Calculated properties

Task: estimate the DFT-PBEsol result for SrCaTi2O6 in I-42m.
Answer: atomic volume 11.4 Å³ per atom

Task: estimate the PET-OMat-S (machine-learned potential) result for PtInGa in F-43m.
Answer: atomic volume 20.6 Å³ per atom